Calculated properties

[LDA] Mg2HgO3 (P2/m): E_form = -2.0 eV atom⁻¹